Computed values

1. Na3AlAs2 (space group Ibam): r2SCANh magnetization M 0.00 Bohr magnetons per atom
2. rhombohedral Li$_4$CoFe$_3$O$_8$ (space group R$\bar{3}$m, rhombohedral): DFT (r2SCAN) magnetization M 0.00 Bohr magnetons per atom
3. GdCo(NH2)6 (space group R-3): r2SCAN+rVV10 (remark: the magnetic order is undecided) magnetization M 0.35 Bohr magnetons per atom
4. tetragonal Ce$_2$Ti$_3$O$_9$ (space group P4/mmm, tetragonal): r2SCAN+U (remark: the magnetic order is undecided) magnetization M 0.14 Bohr magnetons per atom
5. orthorhombic Nb$_2$B$_3$ (space group Cmcm, orthorhombic): DFT (r2SCAN) magnetization M 0.00 Bohr magnetons per atom
6. tetragonal Tl$_3$BaCl$_5$ (space group P4/nmm, tetragonal): r2SCAN+rVV10 magnetization M 0.00 Bohr magnetons per atom
7. rhombohedral Ca$_4$MnO$_5$ (space group R$\bar{3}$m, rhombohedral): r2SCAN+U magnetization M 0.00 Bohr magnetons per atom
8. phenakite-type dilithium tetrafluoroberyllate: r2SCAN+rVV10 magnetization M 0.00 Bohr magnetons per atom
9. orthorhombic zinc tin diarsenide (space group Pna2$_1$, orthorhombic): DFT (PBE) magnetization M 0.00 Bohr magnetons per atom
10. Mg3Ni4O8 (space group R-3m): DFT (r2SCAN) magnetization M 0.00 Bohr magnetons per atom
11. MgTi2Si2 (space group P4/mbm): DFT (r2SCAN) magnetization M 0.00 Bohr magnetons per atom
12. Na5FeS4 (space group P21/m): DFT (r2SCAN) magnetization M 0.00 Bohr magnetons per atom
13. tetragonal La$_2$Cu$_2$In (space group P4/mbm, tetragonal): DFT (r2SCAN) magnetization M 0.00 Bohr magnetons per atom
14. Cd2ICl (space group P3m1): r2SCAN+rVV10 magnetization M 0.00 Bohr magnetons per atom
15. cubic Rb$_2$LiCrF$_6$ (space group Fm$\bar{3}$m, cubic): r2SCAN+U (remark: the magnetic order is undecided) magnetization M 0.30 Bohr magnetons per atom
16. orthorhombic TaNb$_2$Co$_2$Si$_3$ (space group Cmcm, orthorhombic): DFT (PBE) magnetization M 0.00 Bohr magnetons per atom
17. monoclinic NaSrTiOsO$_6$ (space group C2/m, monoclinic): r2SCAN+U magnetization M 0.00 Bohr magnetons per atom
18. orthorhombic NaMgAs (space group Pnma, orthorhombic): HSEsol magnetization M 0.00 Bohr magnetons per atom
19. NaAgF4 (space group C2/m): DFT (r2SCAN) magnetization M 0.00 Bohr magnetons per atom
20. FePd2Cd (space group I4/mmm): DFT (r2SCAN) magnetization M 0.94 Bohr magnetons per atom
21. hexagonal ScHBr$_2$ (space group P6$_3$/mmc, hexagonal): r2SCAN+rVV10 magnetization M 0.00 Bohr magnetons per atom
22. monoclinic Be$_2$AsI (space group C2/m, monoclinic): r2SCAN+rVV10 magnetization M 0.00 Bohr magnetons per atom
23. Nb6Ni8Be15 (space group Fm-3m): DFT (r2SCAN) magnetization M 0.00 Bohr magnetons per atom
24. tetragonal SrLuRu$_4$Ge$_4$ (space group P4/mmm, tetragonal): DFT (r2SCAN) magnetization M 0.00 Bohr magnetons per atom
25. LiIrH8 (space group I-4): r2SCAN+D4 magnetization M 0.00 Bohr magnetons per atom
26. monoclinic TlYP$_2$Se$_6$ (space group P2$_1$, monoclinic): HSEsol magnetization M 0.00 Bohr magnetons per atom
27. monoclinic MgCd$_2$WO$_6$ (space group C2/m, monoclinic): r2SCANh magnetization M 0.00 Bohr magnetons per atom
28. tetragonal KCoO$_2$ (space group I$\bar{4}$2d, tetragonal): r2SCAN+U magnetization M 0.00 Bohr magnetons per atom
29. Ca5Pd9Tl2B2 (space group P-6m2): DFT (r2SCAN) magnetization M 0.00 Bohr magnetons per atom
30. ZnNiGa2S4 (space group I-4): DFT (r2SCAN) magnetization M 0.00 Bohr magnetons per atom
31. hexagonal NaBaPtH$_3$ (space group P6$_3$/mmc, hexagonal): hybrid DFT (HSE06) magnetization M 0.00 Bohr magnetons per atom
32. Li4Fe4N5 (space group I-4m2): DFT (r2SCAN) magnetization M 0.00 Bohr magnetons per atom